Calculated properties

The (C_O–Si_Hf) defect complex in ferroelectric orthorhombic HfO₂ (charge -1, spin 1/2, on the O site with 4 Hf at a mean 2.18 Å, about C1 symmetry, nucleus: Hf with 6 O at 2.05 to 2.29 Å and 1 C at 2.42 Å, 2.42 Å from the atom with the most spin) was studied in PBEsol on HSE06 geometries (remark: this charge is never the stable one; the electron may be partly the host's own; the isotropic part lacks core polarization), where its A_iso(¹⁷⁷Hf) equals -12.2 MHz and its axial part (A∥ − A_iso)/2 of the ¹⁷⁷Hf hyperfine tensor equals 0.86 MHz.